DFT results

Compound  Symmetry  System  Functional  ⟨d⟩ from the doped site to its 10 NNs [Å]  Relative change in volume per atom [%]
phi-AgIn2  -  substitutional scandium impurity at the silver site (ScAg), site fraction 1/8  DFT-r2SCAN  3.007  1.662
La5Ga2  No. 15  substitutional silicon impurity at the gallium site (SiGa), site fraction 1/8  DFT-r2SCAN  3.274  -0.479